DFT-r2SCAN run on zirconium disilicide(010) surface [No. 63], C49 structure, axes c < a < b, 22.3 Å slab, with a stepped cut in a cell of 3.67 × 7.37 Å finished: work function Φ (the lower of its 2 distinct values) = 4.47 eV, work function Φ (the higher of its 2 distinct values) = 4.86 eV
optB88-vdW//rev-vdW-DF2 run on the reaction CH3CH(CH3)OH* → CH3CH(CH3)O* + H* on Ir(111) precovered with 7.8 CO per nm², 1.03 nm² cell (remark: the same calculation in rev-vdW-DF2 missed its lab check on clean surfaces' barriers; the layer rearranges into a higher form than its reference, and a lower one may exist; any barrier to entering the layer is left out) finished: transition-state energy relative to the gas-phase reactant = 0.19 eV
harmonic transition-state theory on r2SCAN+rVV10//rev-vdW-DF2 run on formation of SiBr₂N(CH₃)₂* and Br* from adsorbed SiBr₃N(CH₃)₂ on (010)-oriented ScSi with Sc/Si surface termination (Miller indices for c < a < b) (remark: the same calculation in rev-vdW-DF2 missed its lab check on barriers; it probably has a faster way to split; no saddle, as the path falls straight to the products; a reactant or product has no intact minimum; further bonds break past the saddle) finished: log₁₀(k_−1/s⁻¹), reverse step, per site with θ = 1 for each reacting adsorbate, T = 300 °C = -9.5
DD-PBE0 on HSE06 geometries run on cubic indium sesquioxide, Ir-on-In substitution (Ir_In), charge +1, spin 1/2, on the In site with 6 O at a mean 2.18 Å, about Ci symmetry, nucleus: In with 6 O at 2.13 to 2.24 Å, 3.35 Å from the atom with the most spin, mean of 2 alike (remark: the isotropic part lacks core polarization) finished: ¹¹⁵In isotropic hyperfine constant = -16.2 MHz, ¹¹⁵In anisotropic HF coupling A_aniso (A∥ = A_iso + 2A_aniso) = 0.32 MHz
DD-r2SCAN run on 4H-carborundum [No. 186], P-on-Si substitution neighboring a missing Si atom (P_Si–v_Si), at the h site of Si and the k site of Si, spin moment 1 μB in charge state -2 and 0 μB in charge state -3 finished: (3-/2-) triple acceptor level above the valence band = 2.92 eV, (3-/2-) triple acceptor level below the conduction band = 0.59 eV
PBEsol ΔSCF on r2SCAN+rVV10 geometries run on AlN(10-10) (clean surface), surface Al atom (bonded to 3 N, and to I of the adsorbate; level with the adsorbate-free surface's top heavy atom) beside reacted SiH2I2 (split into H2ISi (on Al and N) and I (on Al)), 1.08 nm⁻² coverage (remark: its lab check passed, but had no case like this; other products may be lower) finished: EB(Al 2p3/2) − EB(substrate Al 2p3/2) = 1.12 eV
r2SCAN-D4//ωB97X-D3(BJ) run on protonolysis reaction MoOF₄(g) + H₂O₂(g) → MoO(OOH)F₃(g) + HF(g) (remark: the same calculation in ωB97M-V missed its lab check on activation energies) finished: 298 K activation enthalpy for the singlet channel measured from the separated-reactant asymptote = 17.8 kJ/mol
PBEsol ΔSCF on HSE06 geometries run on bilayer of a-HfO₂ on top of a-SiO₂, Si atom (bonded to 1 H at 1.45 Å and 3 O at 1.63 to 1.64 Å; bonded to the added H; 0.2 Å into the amorphous SiO2 from the interface) at interstitial H (charge -1; 0.4 Å into the amorphous SiO2 from the interface) in a stack (remark: atoms' shifts narrowly missed their lab check; one small model of the interface; includes a wider rearrangement of the stack; the frozen core made Si's shifts 12% too large in test molecules) finished: Si 2p binding energy shift relative to the average inside the defect-free amorphous SiO₂ = -1.17 eV, initial-state (IS) core-level shift ΔEIS of Si 2p, with the mean binding energy inside the defect-free amorphous SiO₂ taken as zero = -0.74 eV, core-hole relaxation contribution to the Si 2p chemical shift vs. the defect-free a-SiO₂ interior average = -0.43 eV
DFT-HSE06 run on cubic diamond (carbon), substitutional Nb (Nb_C), N↑ − N↓ equivalent to 1 μB at q = 0 and 2 μB at q = -1 finished: (-/0) acceptor level above the valence band = 3.68 eV, (-/0) acceptor level below the conduction band = 1.61 eV
DFT-HSE06 run on wurtzite GaN [P63mc], Sn on Ga's site next to interstitial H, charge +1, spin 1/2, about Cs symmetry, nucleus: Ga with 4 N at 1.93 to 1.96 Å, 3.23 Å from the atom with the most spin, mean of 2 alike (remark: this charge is never the stable one; the isotropic part lacks core polarization) finished: ⁶⁹Ga A-tensor eigenvalue of least magnitude = -11.4 MHz, middle principal value of A(⁶⁹Ga) by magnitude = -11.9 MHz, gallium-69 hyperfine parameter along the principal axis of strongest coupling = -13.0 MHz
DFT-r2SCAN run on rearranged form of fluorinated wurtzite ZnO(10-10), with F, recoil ejection of O from the surface, O bonded to 3 Zn atoms of the slab and 1.73 Å lower than the highest atom, initial velocity along the outward normal, 1.34 nm² supercell, T = 0 K (remark: not checked against measurements) finished: energy to remove a neutral O atom to infinity without relaxation = 6.69 eV
DFT-r2SCAN run on In-Ga-O in the amorphous phase (In:Ga at. ratio 1:5), O atom (bonded to 3 Ga; 2.86 Å from the defect) at an O vacancy (charge 0; the missing O was bonded to 1 In and 2 Ga; nearest metals Ga at 1.5 Å, Ga at 1.7 Å, In at 2.2 Å, Ga at 3.5 Å and Ga at 3.6 Å) (remark: not checked against measurements; a learned potential made the glass; with the core hole its sign may differ) finished: initial-state ΔBE(O 1s) vs. the O mean in the defect-free film = 0.05 eV, initial-state O 1s core-level binding energy shift relative to the same atom in the defect-free structure = -0.15 eV